Computed values

[DFT-r2SCAN] asymmetric 48.2° grain boundary (5 -7 1)/(-1 -1 1) (Σ15) in L12 Zr3Al (remark: not checked against measurements): γ_GB = 0.86 J m⁻²
[RPBE] Σ3 (112)[1-10] symmetric tilt grain boundary in CsCl-type RhAl (remark: not checked against measurements): γ_GB = 0.536 J m⁻²
[DFT-PBEsol] asymmetric Σ3 (77-5)/(-1 -1 11) tilt boundary about [1-10] in rock-salt-structured MgO (remark: not checked against measurements; a lower structure may exist): γ_GB = 2.417 J m⁻²
[RPBE] the (113) twin boundary in C54 TiSi2, with a the shortest axis and c the longest (remark: not checked against measurements): γ_GB = 1.250 J m⁻²
[RPBE] the asymmetric 48.2° grain boundary (5 -7 1)/(-1 -1 1) (Σ15) in bcc Mo (remark: not checked against measurements): γ_GB = 1.93 J m⁻²
[RPBE] Σ31 (651)[-111] symmetric tilt grain boundary in CsCl-type NiAl (remark: not checked against measurements; a lower structure may exist; may depend on the cell's size): γ_GB = 0.976 J m⁻²
[DFT-PBEsol] Σ43 (761)[-111] symmetric tilt grain boundary in fcc Rh (remark: the same calculation in r2SCAN missed its lab check; a lower structure may exist; may depend on the cell's size): γ_GB = 1.468 J m⁻²
[DFT-r2SCAN] (3 -2 5)//(-4 -1 5) asymmetric boundary (66°) in MnP-structured NiSi (remark: not checked against measurements; a lower structure may exist; may depend on the cell's size): γ_GB = 1.07 J m⁻²
[DFT-PBEsol] Σ7 (321)[-111] symmetric tilt grain boundary in fluorite NiSi2 (remark: not checked against measurements): γ_GB = 0.964 J m⁻²
[RPBE] the Σ43 (335)[1-10] symmetric tilt grain boundary in fcc Ir (remark: the same calculation in r2SCAN missed its lab check; may depend on the cell's size): γ_GB = 1.306 J m⁻²
[DFT-r2SCAN] Σ25 (430)[001] symmetric tilt grain boundary in CsCl-type IrAl (remark: not checked against measurements; a lower structure may exist): γ_GB = 1.393 J m⁻², area-normalized excess volume = 0.39 Å
[DFT-PBEsol] Σ13 (431)[-111] symmetric tilt grain boundary in diamond-cubic Ge (remark: not checked against measurements): γ_GB = 0.431 J m⁻²
[DFT-r2SCAN] (1 -3 10)//(1 -1 -6) asymmetric boundary (68°) in Os2Al3-structured Ru2Al3 (remark: not checked against measurements; a lower structure may exist): γ_GB = 1.67 J m⁻²
[RPBE] Σ57 (871)[-111] symmetric tilt grain boundary in fcc Al (remark: the same calculation in r2SCAN missed its lab check; may depend on the cell's size): γ_GB = 0.346 J m⁻²
[DFT-PBEsol] the (114)[1-10] symmetric tilt grain boundary in θ-CuAl2 (remark: not checked against measurements; sensitive to the k-points): γ_GB = 0.240 J m⁻²
[DFT-r2SCAN] Σ57 (227)[1-10] symmetric tilt grain boundary in fcc Cu (remark: this method missed its lab check; a lower structure may exist): γ_GB = 0.643 J m⁻², area-normalized excess volume = 0.19 Å